1. SnYSe₂O (space group Cmme, no. 67): rVV10 density of states within about 0.4 eV of the Fermi level 0.223 states/eV per atom
2. HgSnSe (space group Cmme): r2SCAN+rVV10 density of states within about 0.4 eV of the Fermi level 0.152 states/eV per atom
3. Al₃Mo₅ (space group I4/mcm, no. 140): r2SCAN density of states within about 0.4 eV of the Fermi level 0.569 states/eV per atom
4. AlNb₂TiC₃ (space group R3m, no. 160), Ta substitutional on Nb (6-fold site), 1 in 8: r2SCAN density of states within about 0.4 eV of the Fermi level 0.426 states/eV per atom
5. SnCuAg₂S₄ (space group I-4, no. 82): r2SCAN density of states within about 0.4 eV of the Fermi level 0.570 states/eV per atom
6. AlGaIr₂Ca₂ (space group C2/c, no. 15), Ag substitutional on Ir, 1 in 8: optB88-vdW density of states within about 0.4 eV of the Fermi level 0.451 states/eV per atom
7. MgPt6Sn (space group P4/mmm), neutral Pt vacancy (next to 2 Mg, 8 Pt and 2 Sn), 32-atom cell: rev-vdW-DF2 density of states within about 0.4 eV of the Fermi level 0.628 states/eV per atom
8. Ta2W4PS9Se2 (space group P1), middle pair: r2SCAN density of states within about 0.4 eV of the Fermi level 0.388 states/eV per atom
9. Hf₂N (space group Pnnm, no. 58): HSE06 density of states within about 0.4 eV of the Fermi level 0.333 states/eV per atom
10. Sc3P (space group Pnma), neutral P vacancy, 32-atom cell: HLE17 density of states within about 0.4 eV of the Fermi level 1.312 states/eV per atom
11. La2Rh3Ge (space group P63/mmc), neutral Rh vacancy, 36-atom cell: PBEsol density of states within about 0.4 eV of the Fermi level 0.667 states/eV per atom
12. ZrW₂MoS₆Te₂ (space group Imm2, no. 44): SCAN+rVV10 density of states within about 0.4 eV of the Fermi level 0.398 states/eV per atom